Calculated properties

Formula  Symmetry  Theory  Result
η-Ta2N3  Pnma, #62  r²SCAN  hyperbolic window width 0.00 eV; interband ε_2 averaged over 800–2500 nm 5.2
ScPt2Zn3  P6/mmm, #191  r²SCAN  elastic modulus c11 202 GPa; elastic modulus c12 111 GPa; elastic modulus c13 104 GPa; elastic modulus c33 286 GPa; elastic modulus c44 51.6 GPa